Simulation summary

Cd$_3$Hg$_2$S$_4$Se in I$\bar{4}$m2; PET-MAD-S 1.6+D3(BJ) (machine-learned potential); bulk modulus 58 GPa
In$_3$AlAs$_2$Sb$_2$ in Pmm2, Ge incorporated on the Sb sublattice (next to 4 In), 1 in 8; SCAN+rVV10; calculated ε(lowest unoccupied) − ε(highest occupied) 0.000 eV
Ag$_2$Fe$_2$Rh$_8$AlGa$_3$ in I4/mmm; DFT (PBEsol); magnetization M 0.56 μB/atom
AgAu$_5$ in P$\bar{1}$; DFT (PBEsol); V/N 16.9 A^3/atom
SnGe$_2$ in Cmcm, (001) facet, 13.7 Å film, hydrogen-capped; r2SCAN meta-GGA; N(E) within ~0.2 eV of E$_F$ 0.048 states/eV per atom
NiCu$_4$ in I4/m, (110) facet, 7.9 Å film; r2SCAN meta-GGA; N(E) within ~0.2 eV of E$_F$ 0.471 states/eV per atom
Hf2Ni4ZnGa in P-3m1, (10-10) surface, 10.5 Å film; vdW-DF3-opt2 (remark: doubtful: it includes the strain energy of another functional's geometry); specific surface energy 2.58 J/m2
SrV$_2$O$_5$ in Pmmn, Cr incorporated on the vanadium sublattice, 1 in 8; vdW-DF2 (remark: doubtful: it includes the strain energy of another functional's geometry); energy of substitution 1.83 eV